Calculated properties

| Formula | Symmetry | Theory | Calculated band gap [eV] |
|---|---|---|---|
| Rh3Al5 | Fmm2 | r2SCAN | 0.00 |